DFT (r2SCAN) run on Ba₂AgN in R3m, no. 160 finished: hole effective mass m_h* harmonically averaged over directions = 0.761 m_0
DFT (r2SCAN) run on RbZnSbI₆ in P312, no. 149 (remark: doubtful) finished: hole effective mass m_h* harmonically averaged over directions = 3.027 m_0
DFT (PBEsol) run on K2ZnCdSTe2 in Cm finished: hole effective mass m_h* harmonically averaged over directions = 0.443 m_0, arithmetic mean of the Voigt and Reuss shear moduli = 9.16 GPa, VRH-averaged elastic modulus E = 23.99 GPa, max. Γ phonon freq. (computed cell) = 340.3 cm^-1, K₂Cd₂STe₂–K₂Zn₂STe₂ mixing energy (C2/m endmembers as reference) = 6.246 meV per atom, Voigt-Reuss-Hill Poisson ratio ν_VRH = 0.310
HISS run on Ba3Zn2O5 in Immm (remark: doubtful) finished: hole effective mass m_h* harmonically averaged over directions = 1.634 m_0
DFT (PBEsol) run on Rb6OTe2 in P-3m1 (remark: doubtful) finished: hole effective mass m_h* harmonically averaged over directions = 1.232 m_0
DFT (r2SCAN) run on AuPbAsO₄ in P-1, no. 2 (remark: doubtful: two programs disagree under PBEsol) finished: hole effective mass m_h* harmonically averaged over directions = 1.810 m_0
TASK run on Ag₂HgGeSe₄ in I-42m, no. 121 finished: hole effective mass m_h* harmonically averaged over directions = 0.163 m_0
DFT (PBEsol) run on MgBiSe₂Br in C2/m, no. 12 (remark: doubtful) finished: hole effective mass m_h* harmonically averaged over directions = 0.941 m_0